Compound, Space group, System, Method, Remark, Result
amorphous Al2SiO5, -, "reaction Al-O + H2 → Al-H + H-O of one molecule with one Al-O bond, at one 1.92 Å bond picked for a low transition state, with the attacked Al bonded to 5 O, and the leaving O to 3 Al at angles of 124° and 127° to the bond", transition-state theory on r²SCAN+rVV10, not checked against measurements; a learned potential made the glass; may be several orders of magnitude too high; the search is unsure in glasses with a metal; no tunnelling or back reaction, "log₁₀ of the elementary-step rate constant in s⁻¹ once the molecule has reached the bond, at 25 °C -2.7; log10 of the reaction rate per bond in s⁻¹ at 25 °C, in equilibrium with the gas at 1 bar -5.9"
amorphous indium gallium zinc oxide with an atomic ratio of In:Ga:Zn = 2:1:3, -, "O atom (bonded to 2 In and 1 Ga; to 2 In, 1 Ga and 1 Zn without the defect; 1.72 Å from the defect) at interstitial H (charge +1; as a hydroxyl; nearest metals In at 2.6 Å, Ga at 2.6 Å, In at 2.7 Å, In at 3.1 Å and In at 3.2 Å)", r²SCAN, "such values missed their lab check; a learned potential made the glass; includes a lasting rearrangement of the glass; the sign means little, as η is near 1", ¹⁷O NMR quadrupolar coupling parameter C_Q -3.75 MHz; quadrupole asymmetry parameter η 0.90
a single Sn adatom at an A step (with a square microfacet) of Hf(0001), -, -, RPBE, the same calculation in r2SCAN+rVV10 missed its lab check on barriers; the slab's magnetism may be an artefact, "upper-terrace surface diffusion activation energy, hop mechanism 0.159 eV; activation energy for adatom hopping along the foot of the step 0.321 eV; Ea for step descent by hopping (initial state at the upper step edge) 0.944 eV; Ehrlich–Schwoebel barrier for hopping (step-descent saddle energy minus terrace saddle energy) 0.831 eV; step-descent barrier by exchange, from the upper step edge 0.421 eV; Ehrlich-Schwoebel (ES) barrier, exchange mechanism, as descent saddle minus terrace saddle 0.308 eV"
"layered hexagonal GaN co-doped with 25 cat% Ca and 25 cat% Ge, held flat", -, "relaxed lattice parameters and positions (zero stress), one Ga24Ca12Ge12N48 SQS, no configurational averaging", HSE06 on r²SCAN+rVV10 geometries, not checked against measurements, ΔE relative to wurtzite 352.8 meV per formula unit
β-Si3N4(10-10) with 4.5 NH2 and 4.5 NH per nm², -, "band of the Si-N stretch of NH2 bonded to Hf and Si (mixed with the wag of NH2 bonded to Si; 2 modes per cell) at the reacting site after the step N-H* + Hf(NMe2)4 → N-Hf(NMe2)3* + HNMe2, 1.3 nm² cell", GGA-PBEsol, "not checked against measurements; the product may have lower forms; rough, from few k-points", "integrated IR absorption intensity per cell, summed over both in-plane polarisations 410 km/mol"
Ru, "P6_3/mmc, #194", "ordered alloy with Ca on 1 of 16 Ru sites, neutral Ru15Ca supercell, space group P-6m2, uniaxial tension along [0001], all other stress components relaxed", RPBE, not checked against measurements; earlier instabilities weren't tested; the pure host has one before its peak, "ideal tensile strength (ITS, first local maximum in true stress) 25.1 GPa; critical engineering strain εc at peak tensile stress 15 %; Δσ_ideal/σ_ideal(pure host) -37.1 %"
"O vacancy with one H inside, in amorphous GaSnO (cation ratio Ga:Sn = 1:1)", -, "mean over sites, EF = Ec, versus ½O2 and ½H2", r²SCAN, a learned potential made the glass; not checked against measurements, charged-state formation energy (q = +1) 3.22 eV
amorphous GaZnO_x (Ga/Zn = 1/5), -, "Zn atom (bonded to 4 O; 3.88 Å from the defect) at interstitial H (charge -1; as H on metal; nearest metals Zn at 1.6 Å, Ga at 2.6 Å, Zn at 2.7 Å, Zn at 3.0 Å and Ga at 3.0 Å)", r²SCAN, "not checked against measurements; a learned potential made the glass; usually not the lowest form at this charge; includes a lasting rearrangement of the glass; without the cell's charged background, about 0.2 eV higher per unit of positive charge; with the core hole its sign may differ", "ΔEB(Zn 1s, initial state) with respect to the pristine-film Zn average -0.08 eV; initial-state contribution to the Zn 1s binding energy shift, referenced to the same atom with no defect present -0.18 eV"
"hydroxylated monoclinic HfO2(-111), with 2.3 terminal OH, 2.3 bridging OH and 2.3 H2O per nm²", -, "reaction O-H* + TiCl4 → O-TiCl3* + HCl (first ligand exchange), in-plane supercell area of 1.31 nm²", transition-state theory on rev-vdW-DF2//r²SCAN+rVV10, r2SCAN+rVV10 missed its lab check on barriers; a lower path may exist; other bonds change too, lg(k/s⁻¹) for passage over the barrier from the adsorbed state at 100 °C 2.4; lg(k/s⁻¹) for passage over the barrier from the adsorbed state at 200 °C 4.6; lg(k/s⁻¹) for passage over the barrier from the adsorbed state at 300 °C 5.9; lg(k/s⁻¹) for passage over the barrier from the adsorbed state at 400 °C 6.9
amorphous InGaO_x (In/Ga = 1/5), -, "O atom (bonded to 3 Ga; 3.61 Å from the defect) at interstitial H (charge +1; as a hydroxyl; nearest metals Ga at 2.4 Å, Ga at 2.6 Å, Ga at 2.9 Å, Ga at 2.9 Å and In at 3.1 Å)", r²SCAN, "not checked against measurements; a learned potential made the glass; includes a lasting rearrangement of the glass; without the cell's charged background, about 0.2 eV higher per unit of positive charge; with the core hole its sign may differ", "ΔEB(O 1s, initial state) with respect to the pristine-film O average -0.35 eV; initial-state contribution to the O 1s binding energy shift, referenced to the same atom with no defect present 0.31 eV"
interstitial hydrogen in amorphous indium gallium oxide (In:Ga = 2:1), -, "sample #2 (180 atoms), Fermi level at the CBM, relative to ½H2", HISS, "a learned potential made the glass; the activation energy is too high, to judge by measurements", "E_form,min + E_mig (long-range), charge +1 0.50 eV"
gaseous Hf(NMe2)(OEt), -, name: (dimethylamido)(ethoxo)hafnium, G0W0@ωB97X-D3(BJ)//ωB97X-D3(BJ), not checked against measurements, "vertical ionization energy from occupied level 13 (counted from the HOMO, degenerate levels as one) 16.2 eV; vertical ionization energy from occupied level 14 (counted from the HOMO, degenerate levels as one) 20.2 eV; vertical ionization energy from occupied level 15 (counted from the HOMO, degenerate levels as one) 23.0 eV; vertical ionization energy from occupied level 16 (counted from the HOMO, degenerate levels as one) 24.0 eV; vertical ionization energy from occupied level 17 (counted from the HOMO, degenerate levels as one) 27.2 eV; vertical ionization energy from occupied level 18 (counted from the HOMO, degenerate levels as one) 30.1 eV"
gas-phase protolysis Co(EtCp)2 + HCOOH → Co(EtCp)(HCOO) + EtCpH, -, EtCpH: 1-ethylcyclopentadiene, transition-state theory with Eckart tunneling on ωB97M-V//ωB97X-D3(BJ), "this method missed its lab check on rates; needs a change of spin, so may be far slower; another path, which needs no crossing of spins, may set the rate", "log10 of the per-collision reaction probability, quartet path, 100 °C, P → ∞ -10.9; log10 of the per-collision reaction probability, quartet path, 200 °C, P → ∞ -9.7; log10 of the per-collision reaction probability, quartet path, 300 °C, P → ∞ -8.9; log10 of the per-collision reaction probability, quartet path, 400 °C, P → ∞ -8.3"
clean Cu(110), -, "band of the symmetric C-H stretch of CH3 bonded to Si (3 modes per cell) at the reacting site after the step SiMe3(NMe2) → SiMe3* + NMe2*, in-plane cell area of 1.1 nm²", r²SCAN+rVV10, the product may have lower forms, "average length of the stretching bonds 1.097 angstrom; interatomic force constant along the bond axis, from the Cartesian Hessian 29.4 eV/Å²"
β-Ga2O3, C2/m, "Na on Ga's site, on the Ga site with 6 O neighbours at a mean 2.00 Å, net spin 1 μB at charge -1 and 0 μB at charge -2", r²SCAN, "such barriers missed their lab check, and real ones can be far lower", "classical e⁻ capture barrier (CCD curve crossing, q_initial = -1) 1.19 eV; Eb (Marcus), electron capture, q = -1 1.68 eV"
gaseous ZnCl2(SMe2), -, name: dichloro(dimethyl sulfide)zinc, binary-encounter-Bethe (BEB) theory on G0W0 levels//ωB97X-D3(BJ), this method missed its lab check, total electron-impact ionization cross section at the peak 19.3 Å²